Simulation summary

HISS run on La₇Bi₃N₂ [I4/mmm], In on the Bi site (InBi) (9-fold site), 1 out of 6 finished: density of states within about 0.4 eV of the Fermi level = 0.575 states/eV per atom
HSE06 hybrid DFT run on ZrTi2N3 [P-3m1] finished: density of states within about 0.4 eV of the Fermi level = 0.307 states/eV per atom
r2SCAN meta-GGA run on ScCoBN [P4/nmm] finished: density of states within about 0.4 eV of the Fermi level = 0.335 states/eV per atom
DFT (PBEsol) run on Co5Ni2Ga [Amm2], Pb substituting for Ga, 1 in 4 finished: density of states within about 0.4 eV of the Fermi level = 1.063 states/eV per atom, spin polarisation near the Fermi level = -55.47 %, largest spin moment on one atom = 1.734 μB
DFT (PBEsol) run on Ta₅CN₄ [P6̄m2], W on the Ta site (WTa) (site 3 of 3), 5% W-doped finished: density of states within about 0.4 eV of the Fermi level = 0.227 states/eV per atom
r2SCAN meta-GGA run on Yb₂PdIr₃ [R3̄m] (remark: doubtful: two programs disagree under PBEsol) finished: density of states within about 0.4 eV of the Fermi level = 0.653 states/eV per atom, energy of mixing from YbIr2 and YbPd2 in the Fd-3m structure = 20.71 meV/atom
SCAN+rVV10 run on MoIr₂ [I4₁/amd] finished: density of states within about 0.4 eV of the Fermi level = 0.666 states/eV per atom
r2SCAN+rVV10 run on Hf₄NiAl [P4/mcc] finished: density of states within about 0.4 eV of the Fermi level = 1.113 states/eV per atom
DFT-LDA run on Ti₃Ta₃Ge₄ [C2], neutral Ge antisite on the Ta site (GeTa) (6-fold site), 30 atoms per supercell finished: density of states within about 0.4 eV of the Fermi level = 0.487 states/eV per atom
DFT (PBEsol) run on Co2IrCu2Al3 [Pmm2] finished: density of states within about 0.4 eV of the Fermi level = 0.547 states/eV per atom, spin polarisation near the Fermi level = -0.14 %, largest spin moment on one atom = 0.738 μB
optB88-vdW run on Sr₄Ag [Pm3̄m], neutral missing Ag atom (VAg), 35 atoms per supercell finished: density of states within about 0.4 eV of the Fermi level = 0.993 states/eV per atom
HSE06 hybrid DFT run on Y₄Rh₃Pd [P4/mmm], neutral missing Pd atom (VPd), 32 atoms per supercell finished: density of states within about 0.4 eV of the Fermi level = 0.436 states/eV per atom
HISS run on SmZn2Al2 [I4/mmm] (remark: not the ground state) finished: density of states within about 0.4 eV of the Fermi level = 0.341 states/eV per atom, spin polarisation near the Fermi level = 13.49 %, largest spin moment on one atom = 5.850 μB
HSE06 hybrid DFT run on HfZrTaSi6 [P2], neutral Hf vacancy, 36-atom cell finished: density of states within about 0.4 eV of the Fermi level = 0.261 states/eV per atom
DFT (PBEsol) run on Ni3Pd3InSn [Pm] finished: density of states within about 0.4 eV of the Fermi level = 0.952 states/eV per atom, energy of mixing from Ni6InSn and Pd6InSn in the P-6m2 structure = 38.89 meV/atom
r2SCAN-L run on Sc₆GeSe₂S₃ [C2/m] finished: density of states within about 0.4 eV of the Fermi level = 0.477 states/eV per atom
HSE06 hybrid DFT run on La4Y2PSb5 [P-1] finished: density of states within about 0.4 eV of the Fermi level = 0.100 states/eV per atom
HSE06 hybrid DFT run on Ti₂NiAl [P4/mmm] finished: density of states within about 0.4 eV of the Fermi level = 0.754 states/eV per atom
TM run on ordered AlP₀.₅As₀.₅ [P6̄m2], S on the As site (SAs), 1 out of 9 (remark: doubtful) finished: density of states within about 0.4 eV of the Fermi level = 0.119 states/eV per atom
HSE12 run on Mg₃Y₃PdCuAl [P3], neutral Al antisite on the Y site (AlY), 27 atoms per supercell finished: density of states within about 0.4 eV of the Fermi level = 0.492 states/eV per atom
r2SCAN+SOC run on Nb3B2 [P4/mbm], Sc substituting for Nb (6-fold site), 1 in 18 finished: density of states within about 0.4 eV of the Fermi level = 0.352 states/eV per atom
DFT (PBEsol) run on ordered Ta₀.₇₅Nb₀.₂₅Co₃ [Cmmm], neutral missing Co atom (VCo) (site 4 of 4), 32 atoms per supercell finished: density of states within about 0.4 eV of the Fermi level = 1.143 states/eV per atom
r2SCAN meta-GGA run on Sr₂In₂Bi₂As [C2/m], Pb on the Bi site (PbBi), 1 out of 8 finished: density of states within about 0.4 eV of the Fermi level = 0.307 states/eV per atom
TASK run on RuAl₁₂ [Im3̄] finished: density of states within about 0.4 eV of the Fermi level = 0.227 states/eV per atom
vdW-DF-C09 run on Nb₁₂Al₅SiC₆ [P6̄2m] finished: density of states within about 0.4 eV of the Fermi level = 0.374 states/eV per atom
BEEF-vdW run on Sc₆SbSe₅ [C2/m], S on the Se site (SSe) (site 1 of 3), 1 out of 20 finished: density of states within about 0.4 eV of the Fermi level = 0.583 states/eV per atom
HSE06 hybrid DFT run on Zr₄NbCN₄ [Cm], neutral N self-interstitial (Nᵢ), 30 atoms per supercell finished: density of states within about 0.4 eV of the Fermi level = 0.257 states/eV per atom
v2-sregTM run on CaTiNbIr₂ [I4̄m2] finished: density of states within about 0.4 eV of the Fermi level = 0.645 states/eV per atom
r2SCAN+D3(BJ)+SOC run on Sn2S3Te [P3m1] finished: density of states within about 0.4 eV of the Fermi level = 0.209 states/eV per atom
r2SCAN meta-GGA run on ScRhPt₂ [P4/mmm] finished: density of states within about 0.4 eV of the Fermi level = 0.758 states/eV per atom
DFT (PBEsol) run on BaPt₂Ga₂ [I4/mmm], La on the Ba site (LaBa), 1 out of 5 finished: density of states within about 0.4 eV of the Fermi level = 0.575 states/eV per atom
DFT-LDA run on ordered Sn₀.₁₈₇₅Ge₀.₈₁₂₅ [Cm], neutral missing Sn atom (VSn) (site 1 of 3), 48 atoms per supercell finished: density of states within about 0.4 eV of the Fermi level = 0.161 states/eV per atom